Calculated properties

PbMoO4 (I41/amd) / r²SCAN / electron effective mass m*: 1.02 m_0
Bi2PbS4 (R-3m) / r2SCAN+rVV10 / lowest Γ-point optical vibrational wavenumber: 31 1/cm / maximum zone-center phonon frequency with LO-TO splitting: 261 1/cm / average frequency ω_avg of the polar lattice vibrations: 95 1/cm
Cd5O20SnTi7 (P1) / HSE06 / computed minimum direct band gap: 2.01 eV / computed band-gap energy (incl. SOC): 1.74 eV
B2BeO5Zn (P21/c) / r²SCAN / V/N: 9.1 Å3/atom
hexagonal LaCl3 (P63/m) / r2SCAN+rVV10 / D_calc: 3.87 g/cm3 / ΔE vs. competing phases: -456 meV per atom / cohesive energy (E_coh): 4.91 eV/atom [measured: density 3842 kg/m³ (298 K), cohesive energy 4.84 eV per atom (heats of formation)]
LiBF4 (C2221) / a learned potential, harmonic, on a structure that the potential relaxed and DFT didn't / wavenumber of the lowest-lying q = 0 optical phonon computed with an ML potential (negative for an unstable mode): 32 1/cm / ω_max(Γ) (MLIP, no LO-TO splitting): 1150 1/cm / lowest phonon frequency at cell-doubling wavevectors from a machine-learning potential (negative if imaginary): 26 1/cm / frequency of the most unstable phonon mode with a machine-learned interatomic potential (negative, or 0 if all modes are stable): 0 1/cm / phonon ω_max (MLIP): 1204 1/cm / mean phonon frequency ⟨ω⟩ (MLIP): 462 1/cm
As4GeS4 (I41/a) / r2SCAN+rVV10 / computed bandgap energy: 1.76 eV
BiO6WY (C2) / r2SCAN, of the electrons alone, at long wavelengths / optical refractive index: 2.220 / optical anisotropy Δn: 0.082
Ba2O5Te (P4/mmm) / HSE06 / computed minimum direct band gap: 3.88 eV / D_calc: 5.64 g/cm3 / ΔE vs. competing phases: 15 meV per atom
KMo3S3 (P63/m), wavelength: 633, thickness: 10 / r2SCAN+rVV10 / CIELAB b*: -9 / C* (CIE L*C*h): 9 / flat-surface solar absorptance: 64 % / T_vis (daylight, 10 nm thick film): 45 % / energy width of the hyperbolic regime: 0.49 eV / polarization-dependent reflectance difference (633 nm): 8 points
Ba2CaO6U (P21/c) / r²SCAN / strongest IR peak position: 517 1/cm / integrated intensity of the strongest infrared band: 1422 km/mol per formula unit / volume-normalised total infrared band strength: 48.37 km/mol per Å³ / strongest IR peak intensity normalized to the sum of all IR intensities: 18 % / maximum phonon frequency ω_max at the Gamma point (no NAC): 731 1/cm
Cl6HfHg2 (P-1) / HSE06+D3 / V/N: 25.5 Å3/atom
MoBe3B2 (P6/mmm) / PBEsol / V/N: 8.0 Å3/atom
Ca2LuAsO6 (R-3) / r²SCAN / low-frequency dielectric constant: 21.8
Cs2HgSe2 (Pbam) / r2SCAN, of the electrons alone / optical anisotropy Δn: 0.345 / optical refractive index: 1.978
ordered Ga0.2Al0.8 (R-3m) / r²SCAN / V/N: 16.2 Å3/atom